Computed values

formula & method & remark & calculated bandgap without tail states [eV] \\
\hline
melt-quenched amorphous GeAsSbTeSe (atomic ratio Ge:As:Sb:Te:Se = 6:28:11:11.6:43.5) & HSE06 & a learned potential made the glass & 1.901 \\